DFT-r2SCAN predicts that Y3Sc2Zn3 (space group Immm) (remark: metallic, and in good metals electrons carry most of the heat) has a B/G of 1.75, a longitudinal wave velocity of 4.68 km/s, a sound velocity vT (shear mode) of 2.67 km/s, a mean acoustic wave velocity of 2.96 km/s, a Debye temperature θD of 309 K and a κL,min of 0.68 W/m-K.